{"compound": "CuPt-type In0.5Al0.5P (11-20)", "system": "d_slab = 4.0 Å", "method": "DFT-PBE", "average nearest-neighbour interatomic distance [Å]": 2.366, "z_max − z_min of the slab's atomic positions [Å]": 2.661, "minimum distance between any two atoms [Å]": 2.308}
{"compound": "HgPBr", "space_group": "Cm", "system": "sheet, 3L", "method": "PBE+D3(BJ)", "average nearest-neighbour interatomic distance [Å]": 2.384, "distance between the outermost atomic planes [Å]": 12.81, "avg. interlayer spacing [Å]": 5.144}
{"compound": "PtSSe", "space_group": "P3m1", "system": "sheet, 5L", "method": "rev-vdW-DF2", "average nearest-neighbour interatomic distance [Å]": 2.459, "distance between the outermost atomic planes [Å]": 22.32, "avg. interlayer spacing [Å]": 4.944}
{"compound": "WSiC2 (11-20)", "space_group": "R3m", "system": "d_slab = 7.8 Å", "method": "DFT-PBE", "average nearest-neighbour interatomic distance [Å]": 1.897, "z_max − z_min of the slab's atomic positions [Å]": 6.526, "minimum distance between any two atoms [Å]": 1.807}